r2SCAN gives orthorhombic Ni1 Pd1 Tc8 [Amm2, #38] a magnetic moment of 0.00 μB per atom.
r2SCAN predicts that rhombohedral Re5 W1 Zr3 [R-3, #148] has a magnetic moment of 0.00 μB per atom.
r2SCAN predicts that Nb2Ag2Hg7Pb5S4 [P3m1] has a magnetic moment of 0.00 μB per atom.
PBEsol gives monoclinic Hf20 S12 Sr1 [P2/m, #10] a magnetic moment of 0.00 μB per atom.
r²SCANh predicts that triclinic Ir1 O40 Sb1 Sn14 Ti4 [P-1, #2] has a magnetic moment of 0.00 μB per atom.
r2SCAN gives orthorhombic Ni6 Ta1 Zr5 [Amm2, #38] a magnetic moment of 0.00 μB per atom.
r2SCAN gives BaIrZn2 [Cmcm] a magnetic moment of 0.00 μB per atom.
r²SCAN+rVV10 gives monoclinic C3 Sc1 Zr3 [P2/m, #10] a magnetic moment of 0.00 μB per atom.
r2SCAN predicts that KNbTeO6 [Ima2] has a magnetic moment of 0.00 μB per atom.
r2SCAN predicts that La3MnAlS7 [P63] has a magnetic moment of 0.00 μB per atom.
r2SCAN predicts that trigonal Mg3 N4 Ti4 [P-3m1, #164] has a magnetic moment of 0.00 μB per atom.
r2SCAN predicts that rhombohedral Ag1 Hf1 Pt6 [R3m, #160] has a magnetic moment of 0.00 μB per atom.
r2SCAN gives Lu6Pd16In7 [Fm-3m] a magnetic moment of 0.00 μB per atom.
r2SCAN gives orthorhombic Ba1 Cs1 In2 Ru8 Sn5 Ta3 [Pmm2, #25] (remark: the magnetic order is undecided) a magnetic moment of 0.04 μB per atom.
r²SCAN+rVV10 predicts that SnAs [C2/m] has a magnetic moment of 0.00 μB per atom.
LDA gives cubic Be7 Pd16 Ti6 [Fm-3m, #225] a magnetic moment of 0.00 μB per atom.
PBEsol predicts that monoclinic Bi2 O7 Si2 [C2/m, #12] has a magnetic moment of 0.00 μB per atom.
r2SCAN predicts that famatinite Cu3SbS4 [I-42m, #121] has a magnetic moment of 0.00 μB per atom.
r2SCAN gives tetragonal As1 Si2 Te1 Ti2 [P4mm, #99] a magnetic moment of 0.00 μB per atom.
r2SCAN gives Hf2SnN4 [Fd-3m] a magnetic moment of 0.00 μB per atom.
r²SCAN+rVV10 gives monoclinic Ge1 Sb2 Te5 [C2/m, #12] a magnetic moment of 0.00 μB per atom.
r²SCAN+rVV10 gives In2HfO3 [Pnma] a magnetic moment of 0.00 μB per atom.
r2SCAN predicts that orthorhombic B5 C1 N4 [Pmma, #51] has a magnetic moment of 0.00 μB per atom.
r2SCAN gives triclinic La10 Mg4 O30 Sn5 [P-1, #2] (remark: the magnetic order is undecided) a magnetic moment of 0.00 μB per atom.
r2SCAN gives monoclinic sodium octafluorotantalate [C2/c, #15] a magnetic moment of 0.00 μB per atom.
HSE06 predicts that monoclinic Be1 Mg1 P4 Si2 [P2_1, #4] has a magnetic moment of 0.00 μB per atom.
r2SCAN predicts that hexagonal Cl1 N1 Sc2 [P6_3/mmc, #194] has a magnetic moment of 0.00 μB per atom.
r2SCAN predicts that tetragonal In1 K1 Se2 [I4/mcm, #140] has a magnetic moment of 0.00 μB per atom.
r2SCAN gives trigonal B15 Nb3 Pt5 Ti4 [P3m1, #156] a magnetic moment of 0.00 μB per atom.
r2SCAN gives orthorhombic LuFeO3 [Pnma, #62] a magnetic moment of 0.00 μB per atom. In experiments on it, the saturation moment per atom is 0.0108 μB (orthoferrite, in a saturating field, weak ferromagnetic moment of canted antiferromagnet).
r2SCAN predicts that tetragonal Ag5 Cu2 I8 [P-42m, #111] has a magnetic moment of 0.00 μB per atom.
r²SCAN+D4 gives orthorhombic Bi1 Ge1 Hf1 Sc1 Se6 [Pmn2_1, #31] a magnetic moment of 0.00 μB per atom.